Sc2Y2GaN5 in R-3m by PBEsol0 -> theoretical lowest direct bandgap 2.734 eV, G_Hill 109.3 GPa, polycrystalline Young's modulus (Hill) 278.9 GPa, C11 371.5 GPa, C12 146.7 GPa, C13 102.2 GPa
Ga2B2P3Sb in R3m, +4.5% (0001) biaxial strain, out-of-plane dimension fixed by hybrid DFT (HSE06) -> theoretical lowest direct bandgap 0.866 eV, harmonic mean of the directional hole effective masses 0.221 m_0, strain energy per atom 51.11 meV atom⁻¹, average in-plane stress (σ_xx + σ_yy)/2 (tensile > 0) 9.397 GPa
CuGaOSe in P3m1, pressure: 7.5 GPa by HSE03 -> theoretical lowest direct bandgap 0.705 eV
iodine pentafluoride in Cmc21, pressure: 3 GPa by GW (G0W0@r²SCAN) -> theoretical lowest direct bandgap 8.214 eV
Tl2SnF2Cl4 in C2/m, +2% isotropic strain within the (001) plane by vdW-DF-cx -> theoretical lowest direct bandgap 3.201 eV
ordered Hg0.2Cd0.8S in I-4 by hybrid DFT (HSE06) -> theoretical lowest direct bandgap 1.745 eV, harmonic mean of the directional hole effective masses 0.337 m_0
B6NP5 in Pmm2 by DFT-PBEsol -> theoretical lowest direct bandgap 0.745 eV
caesium hexafluorosilicate in Fm-3m by evGW@r²SCAN -> theoretical lowest direct bandgap 12.36 eV